According to r2SCAN+rVV10, polar orthorhombic (Pca21) HfO2 with Y on 6.25% of the cation sites and Ta on 6.25% of the cation sites ((001) film at -2% biaxial strain, one quasi-random Hf28Y2Ta2O64 cell, uniform polarization reversal with oxygen crossing the cation planes, through Pbcm) has a volume per cation at the transition state of 32.18 Å3 and a calculated energy gap (at the transition state) of 4.15 eV.
At the r2SCAN+rVV10 level, zinc blende AlN with Zn on 4.17% of the cation sites and O on 4.17% of the anion sites (stress-free, one quasi-random Al46Zn2N46O2 cell) shows a V per cation of 20.89 Å3.
At the r2SCAN+rVV10 level, polar orthorhombic (Pca21) Hf0.5Zr0.5O2 with uncompensated vacancies on 1.56% of the O sites (clamped to the polar phase's (001) plane at 0% biaxial strain, in its own lowest orientation, one quasi-random Hf16Zr16O63 cell) shows a V per cation of 33.43 Å3 and an average in-plane normal stress, (σ_1 + σ_2)/2, tension positive of 0.0 GPa.
According to r2SCAN+rVV10, polar o-Hf0.5Zr0.5O2 with 6.25% of the cations replaced by Er and 1.56% of the O sites left vacant as compensation ((111)-oriented film at +2% epitaxial strain, biaxial, one Hf15Zr15Er2O63 special quasirandom structure, uniform switching in which polar layers become spacers and vice versa) (remark: 4f levels left out) has a volume per cation at the transition state of 34.32 Å3 and a calculated energy gap (at the transition state) of 4.06 eV.
According to r2SCAN+rVV10, Al,Ta co-doped antipolar orthorhombic Pbca HfO2 with 6.25% Al and 6.25% Ta on the cation sites (ε_xx = ε_yy = 0% referred to the polar phase's (001) plane, this phase's own lowest-energy orientation, one SQS realization, Hf28Al2Ta2O64) has a V per cation of 32.59 Å3 and an average in-plane normal stress, (σ_1 + σ_2)/2, tension positive of 3.2 GPa.
At the r2SCAN+rVV10 level, polar orthorhombic Hf0.5Zr0.5O2 (space group Pca2₁) ((101) film, equibiaxial strain -1%, one SQS realization (Hf16Zr16O64), lowest unconstrained path found for polarization switching in 32 f.u.) shows a volume per cation at the transition state of 32.93 Å3 and a calculated energy gap (at the transition state) of 4.61 eV.
According to r2SCAN+rVV10, polar orthorhombic (Pca21) ZrO2 with Ta on 6.25% of the cation sites and N on 3.12% of the anion sites (σ = 0, Zr30Ta2O62N2 SQS (one configuration), lowest path found for P reversal of 32 f.u., no constraint on the path) has a volume per cation at the transition state of 33.88 Å3 and a calculated energy gap (at the transition state) of 4.06 eV.
At the r2SCAN+rVV10 level, Sr-Sn co-doped h-BN-like AlN (12.5% Sr, 12.5% Sn of cation sites), constrained to be planar (zero external stress, random alloy modelled by one Al36Sr6Sn6N48 SQS) shows a V per cation of 22.92 Å3 and a ratio of lattice constants c/a of 1.232.
At the r2SCAN+rVV10 level, polar o-HfO2 with 12.5% of the cations replaced by Al and 3.12% of the O sites left vacant as compensation ((111) film, equibiaxial strain -2%, one SQS realization (Hf28Al4O62), lowest unconstrained path found for polarization switching in 32 f.u.) (remark: a more distorted form of the stress-free polar phase is lower; the saddle is unconfirmed) shows a volume per cation at the transition state of 32.06 Å3 and a calculated energy gap (at the transition state) of 4.26 eV.
At the r2SCAN+rVV10 level, layered hexagonal (held flat) AlN with Mg on 18.8% of the cation sites and compensating vacancies on 6.25% of the N sites (stress-free, one quasi-random Al39Mg9N45 cell) shows a V per cation of 20.29 Å3 and a ratio of lattice constants c/a of 1.243.
According to r2SCAN+rVV10, polar o-HfO2 with 6.25% of the cations replaced by Nd and 1.56% of the O sites left vacant as compensation ((111) film, 0% biaxial strain, Hf30Nd2O63 SQS cell, homogeneous polarization switching via Pbcm with O crossing the cation planes) (remark: 4f levels left out) has a volume per cation at the transition state of 33.15 Å3 and a calculated energy gap (at the transition state) of 3.91 eV.
At the r2SCAN+rVV10 level, Pca2_1 Hf0.5Zr0.5O2:(La,Gd) with 3.12% La and 3.12% Gd on the cation sublattice and 1.56% charge-compensating V_O on the O sublattice (zero stress, single Hf15Zr15LaGdO63 SQS, homogeneous polarization switching via the tetragonal phase) (remark: 4f levels left out) shows a volume per cation at the transition state of 34.07 Å3 and a calculated energy gap (at the transition state) of 4.04 eV.